{"compound": "*SiBr₂I₂ → *SiBr₂I + *I on Mo₃Si(110) (Si-terminated)", "method": "rev-vdW-DF2", "remark": "this method missed its lab check; the barrier may be too low, as DFT didn't follow the whole path; the saddle is mainly another motion than the bond's breaking", "forward activation barrier from the adsorbed reactant [eV]": 0.35, "transition-state energy referenced to the vapor-phase reactant [eV]": -1.99}
{"compound": "SiH3(NMe2) adsorbed on bare cubic TaN(100), distorted", "system": "undissociated, 0.65 molecules/nm²", "method": "rev-vdW-DF2", "remark": "the thin slab distorts; the surface is metastable, as it has a lower form", "shortest Si_ads–N_surf bond distance [angstrom]": 1.76}
{"compound": "NHN(ads) → NH(ads) + N(ads) on the W(110) surface", "method": "harmonic transition-state theory on r2SCAN+rVV10//rev-vdW-DF2", "remark": "the same calculation in rev-vdW-DF2 missed its lab check on barriers", "log10(kf/s⁻¹) at 200 °C": 11.5, "log10(kf/s⁻¹) at 300 °C": 11.8, "log10(kf/s⁻¹) at 400 °C": 12.0, "lg(k_rev/s⁻¹) at 300 °C, site-normalised, unit coverages": -10.7}
{"compound": "bare, unpassivated (110) RuAl", "system": "surface Ru atom (bonded to 6 Al and 4 Ru, and to Al of the adsorbate; level with the adsorbate-free surface's top heavy atom) beside intact adsorbed AlHMe2, at a coverage of 1.00/nm²", "method": "PBEsol ΔSCF on r2SCAN+rVV10 geometries", "remark": "its lab check passed, but had no case like this; partly dissociated, with a bond stretched by over 18%; its calibration, in a metal, may not carry over; at best metastable, as a reacted form is lower", "ruthenium 3d5/2 electron binding energy below the Fermi level after calibration against a single experimental peak [eV]": 278.56}
{"compound": "clean monoclinic HfO₂(1̄11)", "system": "ordered monolayer of the carboxylic acid C12H22O2 (R-COOH → RCOO* + H*, R = undec-10-enyl, H* on a surface anion), molecular coverage 4.58 nm⁻², 2 per periodic cell", "method": "optB88-vdW on rev-vdW-DF2 geometries", "remark": "not checked against measurements", "monolayer formation energy per molecule from the uncoated substrate and the vapor (negative values favorable) [eV]": -3.29}
{"compound": "gas-phase reaction AlH3(NEtMe2) + NH3 → AlH2(NH2)(NEtMe2) + H2", "method": "PBE0-D3(BJ)", "magnitude of the imaginary vibrational frequency at the first-order saddle point [cm-1]": 1113, "TS N-H bond distance (cleaving bond) [angstrom]": 1.406, "TS Al-H bond distance (cleaving bond) [angstrom]": 1.967, "H-H distance of the forming bond at the TS [angstrom]": 0.969, "length of the incipient Al-N bond at the first-order saddle point [angstrom]": 1.936}
{"compound": "MoCl₅ adsorbed on the Si-terminated (112) surface of tetragonal MoSi₂", "method": "detailed balance with unit sticking on RPBE//rev-vdW-DF2", "remark": "the same calculation in rev-vdW-DF2 missed its lab check on binding energies; some starts fell apart, so it may be short-lived", "lg(k_des/s⁻¹) at T = 200 °C": -1.1, "lg(k_des/s⁻¹) at T = 300 °C": 2.3, "lg(k_des/s⁻¹) at T = 400 °C": 4.6}
{"compound": "HF/Nb(110), clean surface", "system": "undissociated, 0.81 molecules/nm²", "method": "rev-vdW-DF2", "remark": "the same calculation in r2SCAN+rVV10 missed its lab check; at best metastable, as a reacted form is lower in r2SCAN+rVV10", "adsorption energy E_ads (negative = exothermic) [eV]": -0.33}
{"compound": "electron-attachment-induced cleavage of vapor-phase PHBr₂ into neutral PBr₂ and the atomic hydrogen anion", "method": "B2GP-PLYP-D3(BJ)//ωB97X-D3(BJ)", "remark": "not checked against measurements", "thermodynamic energy threshold E_thr at 0 K [eV]": 2.44}
{"compound": "paratellurite (tellurium dioxide)", "system": "tantalum incorporated on the tellurium sublattice (Ta_Te), dopant-favourable growth limit, (Δμ_Ta, Δμ_Te) = (-7.03, 0) eV with respect to the elements", "method": "r2SCAN with HSE06 band edges", "remark": "not checked against measurements", "defect formation energy of the +1 charge state for EF at the valence band edge [eV]": -0.51, "defect formation energy of the 0 charge state for EF at the valence band edge [eV]": 2.15, "defect formation energy of the -1 charge state for EF at the valence band edge [eV]": 4.61, "defect formation energy with EF halfway between the VBM and CBM [eV]": 1.57}
{"compound": "a-InGaZnO (In:Ga:Zn = 1:3:6) with one O atom replaced by Cl", "system": "averaged over sites, EF = CBM, ½Cl₂ and ½O₂ references", "method": "HSE06 (relaxed in HSE06)", "remark": "a learned potential made the glass; not checked against measurements; some of its traps are shallow in r2SCAN, and may ionise in a larger cell", "ΔEf (charge -1) [eV]": 2.48}
{"compound": "amorphous indium gallium zinc oxide with an atomic ratio of In:Ga:Zn = 2:1:1", "system": "O atom (bonded to 3 In and 1 Zn at 2.00 to 2.32 Å), non-defective cell, melt-quench realization 6", "method": "r2SCAN with semicore states", "remark": "such values missed their lab check; a learned potential made the glass", "oxygen-17 quadrupolar coupling C_Q [MHz]": -3.06}
{"compound": "dissociative electron attachment to gas-phase MoBr(CO) producing MoBr⁻ and CO", "method": "CCSD(T)//ωB97X-D3(BJ)", "remark": "not checked against measurements", "thermodynamic energy threshold E_thr at 0 K [eV]": 0.02}
{"compound": "cubic ruthenium monosilicide", "space_group": "Pm3̄m", "system": "vacancies created by randomly removing Ru atoms, 11.8 defects per 100 lattice sites, i.e. 24% of the Ru sublattice", "method": "PBEsol", "RMS atomic displacement from lattice sites [angstrom]": 0.12, "largest principal strain against the perfect crystal at equal volume (in any cell, uncertain by up to 2 points) [%]": 0.4}
{"compound": "tetragonal CNTi₂", "space_group": "I4₁/amd", "system": "hydrogen interstitial (Hᵢ), most favorable position, H 1-fold coordinated by C", "method": "r²SCAN", "lowest of the three local vibrational mode energies of H (host atoms fixed) [meV]": 152, "ħω_2 of H in the frozen host (ω1 ≤ ω2 ≤ ω3) [meV]": 174, "highest vibrational mode energy ħω of H (host atoms fixed) [meV]": 291}
{"compound": "gaseous GaMe(CF3)", "system": "name: methyl(trifluoromethyl)gallium", "method": "ωB97X-D3(BJ)", "shortest Ga–C bond length (central atom to ligand) [angstrom]": 1.982, "longest Ga(center)–C(ligand) distance [angstrom]": 2.069, "C–Ga–C interatomic angle [deg]": 113}